| formula | symmetry | method | result | measured |
|---|---|---|---|---|
| Ti2NbCN2 | P-3m1 | PBE | elastic modulus C$_{33}$ 476.9 GPa; elastic modulus C$_{44}$ 201.6 GPa | - |
| TaNbC | P3m1 | PBEsol | elastic modulus C$_{33}$ 482.9 GPa; elastic modulus C$_{44}$ 102.9 GPa | - |
| Sc$_4$InN$_5$ | I4/mmm | PBE | elastic modulus C$_{33}$ 327.4 GPa; elastic modulus C$_{44}$ 143.2 GPa | - |
| Hf$_3$CN$_2$ | P6$_3$22 | PBEsol | elastic modulus C$_{33}$ 595.2 GPa; elastic modulus C$_{44}$ 139.5 GPa; isotropic Poisson ratio (VRH) 0.238; polycrystalline longitudinal sound velocity 6.052 km/s; transverse acoustic velocity v$_T$ in polycrystalline form 3.549 km/s; θ$_D$ from elastic constants 516.8 K | - |
| Al$_2$InGa$_3$N$_6$ | P31m | PBEsol | elastic modulus C$_{33}$ 348.3 GPa; elastic modulus C$_{44}$ 86.77 GPa; ω$_{max}$(Γ) of the simulation cell 728.4 cm^-1; isotropic Poisson ratio (VRH) 0.269; Vickers hardness H$_V$ from an empirical formula 15.06 GPa; polycrystalline longitudinal sound velocity 7.582 km/s | - |
| InAlNSb | P3m1 | PBEsol | elastic modulus C$_{33}$ 139.9 GPa; elastic modulus C$_{44}$ 20.07 GPa; isotropic Poisson ratio (VRH) 0.354; polycrystalline longitudinal sound velocity 4.322 km/s; transverse acoustic velocity v$_T$ in polycrystalline form 2.052 km/s; θ$_D$ from elastic constants 246.2 K | - |
| TiZrNTe$_2$ | R3m | PBE+D3(BJ) | elastic modulus C$_{33}$ 72.94 GPa; elastic modulus C$_{44}$ 13.40 GPa | - |
| Pt$_2$SSe$_2$Te | P3m1 | PBE+D3(BJ) | elastic modulus C$_{33}$ 65.66 GPa; elastic modulus C$_{44}$ 46.67 GPa; isotropic Poisson ratio (VRH) 0.248 | - |
| Ga$_4$AlN$_3$P$_2$ | R3m | PBEsol | elastic modulus C$_{33}$ 281.1 GPa; elastic modulus C$_{44}$ 58.29 GPa | - |
| CaZn$_2$AsSb | P3m1 | PBEsol | elastic modulus C$_{33}$ 93.52 GPa; elastic modulus C$_{44}$ 26.92 GPa; isotropic Poisson ratio (VRH) 0.270; polycrystalline longitudinal sound velocity 4.306 km/s; transverse acoustic velocity v$_T$ in polycrystalline form 2.417 km/s; θ$_D$ from elastic constants 282.8 K | - |
| LuSiGeNbO$_8$ | I-4m2 | PBE | elastic modulus C$_{33}$ 403.5 GPa; elastic modulus C$_{44}$ 85.91 GPa; ω$_{max}$(Γ) of the simulation cell 994.6 cm^-1; LuSi$_2$NbO$_8$–LuGe$_2$NbO$_8$ mixing energy (I-4m2 endmembers as reference) -2.198 meV/atom; isotropic Poisson ratio (VRH) 0.301; polycrystalline longitudinal sound velocity 7.197 km/s | - |
| PdNiAl$_3$ | P3m1 | LDA | elastic modulus C$_{33}$ 292.6 GPa; elastic modulus C$_{44}$ 85.11 GPa | - |
| WMoN$_2$ | P3m1 | PBEsol | elastic modulus C$_{33}$ 678.4 GPa; elastic modulus C$_{44}$ 50.14 GPa; isotropic Poisson ratio (VRH) 0.382 | - |
| ScInN$_2$ | P3m1 | PBEsol | elastic modulus C$_{33}$ 93.55 GPa; elastic modulus C$_{44}$ 67.69 GPa | - |
| Ge$_7$Si$_5$ | P3m1 | PBEsol | elastic modulus C$_{33}$ 186.6 GPa; elastic modulus C$_{44}$ 43.53 GPa; isotropic Poisson ratio (VRH) 0.220; Vickers hardness H$_V$ from an empirical formula 8.318 GPa | - |
| WMoC | I-4m2 | PBE | elastic modulus C$_{33}$ 483.6 GPa; elastic modulus C$_{44}$ 152.6 GPa; isotropic Poisson ratio (VRH) 0.248; polycrystalline longitudinal sound velocity 6.415 km/s; transverse acoustic velocity v$_T$ in polycrystalline form 3.712 km/s; θ$_D$ from elastic constants 529.2 K | - |
| TaWS$_4$ | P-6m2 | PBE+D3(BJ) | elastic modulus C$_{33}$ 70.72 GPa; elastic modulus C$_{44}$ 14.61 GPa | - |
| NaSbN$_2$ | I-42d | PBEsol | elastic modulus C$_{33}$ 61.52 GPa; elastic modulus C$_{44}$ 50.10 GPa; ω$_{max}$(Γ) of the simulation cell 759.6 cm^-1; isotropic Poisson ratio (VRH) 0.294; polycrystalline longitudinal sound velocity 4.835 km/s; transverse acoustic velocity v$_T$ in polycrystalline form 2.611 km/s | - |
| K$_5$Sr$_2$As$_3$ | I4/mmm | PBEsol | elastic modulus C$_{33}$ 32.11 GPa; elastic modulus C$_{44}$ 11.60 GPa | - |
| TaVWN$_3$ | P-6 | optB88-vdW | elastic modulus C$_{33}$ 615.2 GPa; elastic modulus C$_{44}$ 147.8 GPa; isotropic Poisson ratio (VRH) 0.287 | - |
| GeBi$_2$Se$_2$Te$_2$ | R3m | LDA | elastic modulus C$_{33}$ 54.67 GPa; elastic modulus C$_{44}$ 36.98 GPa | - |
| MoB$_2$ (molybdenum diboride) | P6$_3$/mmc | PBEsol | elastic modulus C$_{33}$ 886.7 GPa; elastic modulus C$_{44}$ 258.3 GPa; isotropic Poisson ratio (VRH) 0.198; polycrystalline longitudinal sound velocity 9.310 km/s; transverse acoustic velocity v$_T$ in polycrystalline form 5.716 km/s; θ$_D$ from elastic constants 890.2 K | MoB2 (phase not stated): Debye temperature 534 K (calorimetric, low temperature, acoustic modes only convention, low-temperature heat capacity) |